Computed values

r²SCAN gives the Ti-V-Ru compound Ti<sub>3</sub>VRu<sub>4</sub> (Im-3m, cubic) a bulk modulus of 240 GPa.

r²SCAN gives Ti4ZnCoN2 (Amm2) (+1.2% biaxial strain in the (010) plane) a frequency of the lowest Γ-point optical mode (negative values denote imaginary frequencies) of -53.97 cm-1.

PBEsol predicts that MgMoO4 (I41/a) has an ε(0) of 19.4. As measured, MgMoO4 (C2/m) has a static permittivity of 7.07 (ceramic, at microwave frequency).

r²SCAN predicts that ZrTiPd (P4/mmm) has a formation energy of -0.46 eV per atom.

rVV10 gives HfSn2Se6 (C2/m) a volume per atom of 26.8 Å^3/atom.

PBEsol gives Ba<sub>2</sub>CN<sub>2</sub>I<sub>2</sub> (C2/m, monoclinic) a harmonic average of the effective mass of holes over crystal directions of 1.140 m0, a Voigt–Reuss–Hill shear modulus of 9.15 GPa, a Hill Young's modulus E<sub>H</sub> of 24.98 GPa, a ν<sub>H</sub> of 0.364 and an isotropic aggregate V<sub>P</sub> of 3.019 km/s.

HISS predicts that AsNS<sub>2</sub>F<sub>6</sub> (C2/m, monoclinic) (pressure: 1 GPa) has a calculated band-gap energy of 3.53 eV.

WC gives the Ti-Cu-Co-Al compound TiCuCoAl (F-43m, cubic) a near-Fermi-level density of states (DOS, window half-width ≈ 0.2 eV) of 0.884 states/eV per atom and an average v<sub>F</sub> of 2.487 10⁵ m/s.